{"formula": "amorphous InGaZnO4 of low density (5.53 g/cm³)", "case": "Ga atom (bonded to 4 O; 3.04 Å from the defect) at an O vacancy holding one H (charge -1; as H on metal; the missing O was bonded to 3 In and 1 Ga; nearest metals Zn at 1.4 Å, In at 1.8 Å, In at 2.3 Å, Ga at 3.0 Å and Ga at 3.5 Å)", "xc": "r2SCAN", "remark": "not checked against measurements; a learned potential made the glass; metals trap two of the electrons, and in HSE06 such forms are almost never as stable as charge +1; includes a lasting rearrangement of the glass; without the cell's charged background, about 0.2 eV higher per unit of positive charge; with the core hole its sign may differ", "Ga 1s XPS binding energy shift (initial-state approximation) referenced to the mean of all Ga sites in the defect-free film [eV]": 0.60, "Ga 1s BE shift (initial state only, same atom, defective minus pristine) [eV]": 0.06}
{"formula": "non-crystalline Ga₂O₃", "case": "Ga atom (bonded to 4 O; to 5 O without the defect; 2.44 Å from the defect) at an O vacancy (charge +2; the missing O was bonded to 4 Ga; nearest metals Ga at 1.9 Å, Ga at 2.1 Å, Ga at 2.4 Å, Ga at 2.6 Å and Ga at 3.1 Å)", "xc": "r2SCAN", "remark": "not checked against measurements; a learned potential made the glass; without the cell's charged background, about 0.2 eV higher per unit of positive charge; with the core hole its sign may differ", "Ga 1s XPS binding energy shift (initial-state approximation) referenced to the mean of all Ga sites in the defect-free film [eV]": 0.25, "Ga 1s BE shift (initial state only, same atom, defective minus pristine) [eV]": 0.34}
{"formula": "amorphous indium gallium zinc oxide with an atomic ratio of In:Ga:Zn = 2:1:2", "case": "Ga atom (bonded to 4 O; 3.34 Å from the defect) at an O vacancy holding two H (charge 0; as two H on metals; the missing O was bonded to 3 In and 1 Ga; nearest metals Ga at 1.9 Å, In at 2.3 Å, In at 2.6 Å, In at 2.6 Å and Ga at 3.3 Å)", "xc": "r2SCAN", "remark": "not checked against measurements; a learned potential made the glass; with the core hole its sign may differ", "Ga 1s XPS binding energy shift (initial-state approximation) referenced to the mean of all Ga sites in the defect-free film [eV]": -0.04, "Ga 1s BE shift (initial state only, same atom, defective minus pristine) [eV]": 0.10}
{"formula": "amorphous Ga-Zn-O with Ga:Zn = 2:1", "case": "Ga atom (bonded to 4 O; 3.38 Å from the defect) at an O vacancy holding two H (charge 0; as two H on metals; the missing O was bonded to 3 Ga; nearest metals Ga at 1.6 Å, Ga at 2.2 Å, Ga at 3.1 Å, Zn at 3.2 Å and Ga at 3.3 Å)", "xc": "r2SCAN", "remark": "not checked against measurements; a learned potential made the glass; with the core hole its sign may differ", "Ga 1s XPS binding energy shift (initial-state approximation) referenced to the mean of all Ga sites in the defect-free film [eV]": -0.26, "Ga 1s BE shift (initial state only, same atom, defective minus pristine) [eV]": -0.06}
{"formula": "amorphous indium gallium zinc oxide with an atomic ratio of In:Ga:Zn = 1:3:6", "case": "Ga atom (with a share of the trapped electrons; neighbours O at 1.80, 1.81 and 1.83 Å; nearest metal Zn at 3.08 Å; 2.48 Å from the defect) at an O vacancy (charge 0; the missing O was bonded to 1 Ga and 3 Zn; nearest metals Zn at 1.4 Å, Zn at 1.6 Å, Zn at 2.0 Å, Ga at 2.5 Å and Zn at 2.9 Å)", "xc": "r2SCAN", "remark": "not checked against measurements; a learned potential made the glass; with the core hole its sign may differ", "Ga 1s XPS binding energy shift (initial-state approximation) referenced to the mean of all Ga sites in the defect-free film [eV]": 0.95, "Ga 1s BE shift (initial state only, same atom, defective minus pristine) [eV]": 0.83}
{"formula": "amorphous indium gallium zinc oxide with an atomic ratio of In:Ga:Zn = 2:2:1", "case": "Ga atom (bonded to 5 O; 2.84 Å from the defect) at interstitial H (charge -1; as a hydroxyl; nearest metals Zn at 2.3 Å, Zn at 2.4 Å, Ga at 2.7 Å, Zn at 2.7 Å and Ga at 2.7 Å)", "xc": "r2SCAN", "remark": "not checked against measurements; a learned potential made the glass; the structure isn't a minimum in HSE06; metals trap two of the electrons, and in HSE06 such forms are almost never as stable as charge +1; without the cell's charged background, about 0.2 eV higher per unit of positive charge; with the core hole its sign may differ", "Ga 1s XPS binding energy shift (initial-state approximation) referenced to the mean of all Ga sites in the defect-free film [eV]": -0.03, "Ga 1s BE shift (initial state only, same atom, defective minus pristine) [eV]": 0.04}
{"formula": "amorphous indium gallium zinc oxide with an atomic ratio of In:Ga:Zn = 2:1:1", "case": "Ga atom (bonded to 4 O; 2.84 Å from the defect) at an O vacancy (charge 0; the missing O was bonded to 2 In and 1 Ga; nearest metals In at 1.6 Å, In at 1.8 Å, In at 2.7 Å, Ga at 2.8 Å and Ga at 3.4 Å)", "xc": "r2SCAN", "remark": "not checked against measurements; a learned potential made the glass; with the core hole its sign may differ", "Ga 1s XPS binding energy shift (initial-state approximation) referenced to the mean of all Ga sites in the defect-free film [eV]": 0.16, "Ga 1s BE shift (initial state only, same atom, defective minus pristine) [eV]": 0.46}
{"formula": "amorphous In-Ga-Zn oxide (In:Ga:Zn = 1:3:2)", "case": "Ga atom (bonded to 4 O; 3.22 Å from the defect) at an O vacancy (charge 0; the missing O was bonded to 2 In and 1 Ga; nearest metals In at 1.6 Å, Ga at 1.9 Å, In at 2.0 Å, Ga at 3.2 Å and Ga at 3.2 Å)", "xc": "r2SCAN", "remark": "not checked against measurements; a learned potential made the glass; with the core hole its sign may differ", "Ga 1s XPS binding energy shift (initial-state approximation) referenced to the mean of all Ga sites in the defect-free film [eV]": 0.16, "Ga 1s BE shift (initial state only, same atom, defective minus pristine) [eV]": 0.17}
{"formula": "amorphous indium gallium zinc oxide with an atomic ratio of In:Ga:Zn = 1:2:1", "case": "Ga atom (with a share of the trapped electrons; neighbours O at 1.83, 1.90 and 1.91 Å; nearest metal In at 2.64 Å; 2.0 Å from the defect) at an O vacancy (charge 0; the missing O was bonded to 3 In and 1 Ga; nearest metals In at 1.3 Å, Ga at 2.0 Å, In at 2.4 Å, In at 2.5 Å and Zn at 3.1 Å)", "xc": "r2SCAN", "remark": "not checked against measurements; a learned potential made the glass; with the core hole its sign may differ", "Ga 1s XPS binding energy shift (initial-state approximation) referenced to the mean of all Ga sites in the defect-free film [eV]": 0.42, "Ga 1s BE shift (initial state only, same atom, defective minus pristine) [eV]": 0.20}
{"formula": "amorphous Ga-Zn-O with Ga:Zn = 5:1", "case": "Ga atom (neighbours O at 1.82, 1.89, 1.91 and 1.92 Å; nearest metal Ga at 3.11 Å; 1.91 Å from the defect) at an O vacancy (charge +2; the missing O was bonded to 4 Ga; nearest metals Ga at 1.9 Å, Ga at 2.1 Å, Ga at 2.2 Å, Ga at 2.4 Å and Ga at 3.6 Å)", "xc": "r2SCAN", "remark": "not checked against measurements; a learned potential made the glass; without the cell's charged background, about 0.2 eV higher per unit of positive charge; with the core hole its sign may differ", "Ga 1s XPS binding energy shift (initial-state approximation) referenced to the mean of all Ga sites in the defect-free film [eV]": 0.57, "Ga 1s BE shift (initial state only, same atom, defective minus pristine) [eV]": 0.72}